First-principles data

Task: estimate the r²SCAN+rVV10 result for Zn substituting for S in free-standing monolayer 2H-MoS2 (remark: a lower bound, as the guest's own compounds aren't counted; not checked against measurements).
Answer: neutral defect formation energy under Mo-rich conditions, with μ_Zn referenced to hcp Zn 2.18 eV and neutral defect formation energy under S-rich conditions, with μ_Zn referenced to hcp Zn 3.57 eV

Q: What does hybrid DFT (HSE06) give for a W-site Nb next to a Se-site C in an unsupported 2H-WSe2 monolayer (remark: a lower bound, as the guest's own compounds aren't counted; not checked against measurements)?
A: The formation energy when neutral (W-rich, with Nb from bcc Nb and C from graphite) is 1.47 eV and the formation energy when neutral (Se-rich, with Nb from bcc Nb and C from graphite) is 0.50 eV.

Q: What does r²SCAN+rVV10 give for freestanding 1T-HfS2 monolayer with one Li adatom (remark: depends on the cell's size; not checked against measurements)?
A: The formation energy of the neutral defect relative to bulk bcc Li is -1.24 eV.

Q: What does rev-vdW-DF2 give for Ga at the Sn site of monolayer SnSe in its puckered, phosphorene-type phase (free-standing) (remark: a lower bound, as the guest's own compounds aren't counted; not checked against measurements)?
A: The neutral-state formation energy at Sn-rich chemical potentials, with solid gallium as the Ga source is 0.54 eV and the neutral-state formation energy at Se-rich chemical potentials, with solid gallium as the Ga source is -0.14 eV.

Q: What does rev-vdW-DF2 give for (CH)_S in free-standing monolayer GaS (remark: not checked against measurements)?
A: The formation energy when neutral (from graphite, H2 gas and α-S) is 3.02 eV.

Q: What does rev-vdW-DF2 give for C replacing an outer-sublayer N atom in free-standing monolayer MoSi2N4 (remark: depends on the cell's size; not checked against measurements)?
A: The formation energy when neutral (from graphite and N2 gas) is 3.33 eV.